Computed values

Formula  Symmetry  Method  U spin magnetic moment ms [Bohr magnetons]
cubic Si3 U1  No. 221  DFT (r2SCAN)  1.07